Simulation summary

Calculations on an antimony-on-arsenic substitution in Ga₄AsP₃ (P4̄3m, No. 215) (1 in 4) with PBE (remark: doubtful: it includes the strain energy of another functional's geometry) yield an energy of substitution of 0.80 eV.

Calculations on an indium-on-rhodium substitution in RhPtO₄ (Cmmm, No. 65) (1 in 4) with optB88-vdW yield an energy of substitution of -0.80 eV.

With PBEsol, we obtain for an antimony-on-tantalum substitution in ZrTaNb₂N₄ (P3m1, No. 156) (1 in 4) an energy of substitution of 6.15 eV.

With r2SCAN+rVV10, we obtain for Mn substituting for Co (site 2 of 3) in Li4Co3OF8 (Cm) (1 in 9) (remark: doubtful: it includes the strain energy of another functional's geometry) an energy of substitution of -1.21 eV.

Calculations on a gold-on-cadmium substitution in CdGeP₂ chalcopyrite (1 in 8) with PBEsol+D3 (remark: doubtful: it includes the strain energy of another functional's geometry) yield an energy of substitution of 0.85 eV.

With MACE-MPA-0 (machine-learned potential), we obtain for a silver-on-copper substitution in AuCuSb₂ (P3̄m1, No. 164) (1 in 9) an energy of substitution of 0.22 eV.

With PET-OMAD-S (machine-learned potential), we obtain for a magnesium-on-silver substitution (site 3 of 3) in Ag₃Sb (Pmm2, No. 25) (1 in 24) an energy of substitution of -0.67 eV.

Calculations on a carbon-on-nitrogen substitution (site 4 of 4) in Ge₃Si₃N₈ (Imm2, No. 44) (1 in 16) with r2SCAN yield an energy of substitution of 3.75 eV.

With PET-MAD-S 1.6 (machine-learned potential), we obtain for a magnesium-on-silver substitution in Heusler LiAg₂In (1 in 16) an energy of substitution of -0.13 eV.

With SevenNet-0 (machine-learned potential), we obtain for an oxygen-on-nitrogen substitution (next to 1 P) in TiPN₃ (Amm2, No. 38) (1 in 18) an energy of substitution of -2.64 eV.

Calculations on a nitrogen-on-oxygen substitution in rutile HfO₂ (1 in 16) with PBE yield an energy of substitution of 5.36 eV.

With MACE-MPA-0 (machine-learned potential), we obtain for an oxygen-on-nitrogen substitution (next to 3 Hf and 3 Nb) in Hf₂Zr₂NbN₅ (R3m, No. 160) (1 in 20) an energy of substitution of -1.43 eV.

Calculations on an indium-on-silicon substitution in NiSi₂ (Fm3̄m, No. 225) (1 in 16) with PBEsol (remark: doubtful: it includes the strain energy of another functional's geometry) yield an energy of substitution of 1.10 eV.

Calculations on N substituting for Se in Sn3SeTe2 (P-3m1) (1 in 4) with r2SCAN (remark: doubtful) yield an energy of substitution of 2.17 eV.

Calculations on an arsenic-on-sulfur substitution (site 2 of 4) in InGa₃S₄ (P3m1, No. 156) (1 in 16) with r2SCAN+D3(BJ) yield an energy of substitution of 1.98 eV.

With PBEsol, we obtain for an indium-on-silicon substitution (site 6 of 13) in Ge₃Si₁₃ (Cm, No. 8) (1 in 26) (remark: doubtful: it includes the strain energy of another functional's geometry) an energy of substitution of 1.25 eV.

Calculations on a strontium-on-sodium substitution in NaCrO₂ (C2/m, No. 12) (1 in 8) with PBE yield an energy of substitution of 0.68 eV.

With r2SCAN, we obtain for a phosphorus-on-carbon substitution (site 4 of 6) in MoSiC₂ (P3m1, No. 156) (1 in 24) (remark: doubtful: it includes the strain energy of another functional's geometry) an energy of substitution of -0.88 eV.

With SCAN, we obtain for a tantalum-on-tungsten substitution in WMoSe₂Te₂ (P6̄m2, No. 187) (1 in 4) (remark: doubtful: it includes the strain energy of another functional's geometry) an energy of substitution of -0.64 eV.

Calculations on Ga substituting for Cd in Na2CdPb (F-43m) (1 in 8) with PBEsol yield an energy of substitution of 0.51 eV.

With PET-OMAD-S (machine-learned potential), we obtain for P substituting for As in B2AlAsSb2 (P3m1) (1 in 4) an energy of substitution of -0.59 eV.

Calculations on a germanium-on-indium substitution (site 1 of 3) in In₃Al₂As₄Sb (P1, No. 1) (1 in 9) with PBEsol (remark: doubtful) yield an energy of substitution of 0.98 eV.

With PBEsol, we obtain for Al substituting for Si in Ge3Si (P3m1) (1 in 9) an energy of substitution of 0.23 eV.

Calculations on a lead-on-bismuth substitution in K₂AgBiSb₂ (P4̄m2, No. 115) (1 in 4) with PBE yield an energy of substitution of -0.08 eV.

With PBEsol, we obtain for a hafnium-on-titanium substitution in FeB-type TiB (1 in 16) an energy of substitution of 0.52 eV.

Calculations on a lanthanum-on-yttrium substitution in YNi₂B₂C (I4/mmm, No. 139) (1 in 5) with PBEsol yield an energy of substitution of 0.72 eV.

With SevenNet-0 (machine-learned potential), we obtain for a sulfur-on-nitrogen substitution in Ge₃N₄ (I4̄3d, No. 220) (1 in 16) an energy of substitution of 1.40 eV.

With PBE+D3(BJ), we obtain for a bismuth-on-selenium substitution (next to 3 Mo) in MoWS₃Se (P3m1, No. 156) (1 in 6) an energy of substitution of 2.01 eV.

Calculations on As substituting for S (next to 3 Ta) in TaMoS4 (P-6m2) (1 in 16) with SevenNet-0 (machine-learned potential) (remark: doubtful: it includes the strain energy of another functional's geometry) yield an energy of substitution of 1.35 eV.

With PET-OMat-S (machine-learned potential), we obtain for an antimony-on-phosphorus substitution in wurtzite AlP (1 in 18) an energy of substitution of 1.41 eV.

With r2SCAN+D3(BJ), we obtain for P substituting for O (site 3 of 3) in Mg3Zn2O5 (R-3m) (1 in 20) (remark: doubtful: it includes the strain energy of another functional's geometry) an energy of substitution of 7.87 eV.

Calculations on In substituting for Si (site 1 of 3) in 6H-SiC (P63mc) (1 in 24) with SCAN (remark: doubtful: it includes the strain energy of another functional's geometry) yield an energy of substitution of 4.42 eV.